Computed values

Calculations on C_O with added H near the a-HfO2/a-InGa3Zn2O8 interface (0.1 Å deep in a-HfO2, measured from interface 1) with TASK (remark: one site in one model; the glass itself may hold the carrier; includes a wider rearrangement of the stack; its depth differs with its charge; the same calculation in HSE06 missed its lab check) yield a transition level above valence band of amorphous InGa3Zn2O8 (+5/+1) of 2.55 eV.

Calculations on In_i point defect near the interface of a-Al2O3 on a-InGa3Zn2O8 (1.7 Å from interface 1 on the a-InGa3Zn2O8 side, q = +3: 5 O neighbours, q = +1: 3 O + 1 Zn neighbours) with HSE06 (remark: one site in one model; a metastable level; the glass itself may hold the carrier; includes a wider rearrangement of the stack; not converged with the cell's size; this method missed its lab check) yield a transition level above valence band of amorphous InGa3Zn2O8 (+2/+1) of 2.21 eV, a transition level below conduction band of amorphous InGa3Zn2O8 (+2/+1) of 0.65 eV, a transition level above valence band of amorphous Al2O3 (+2/+1) of 1.96 eV and a transition level below conduction band of amorphous Al2O3 (+2/+1) of 3.48 eV.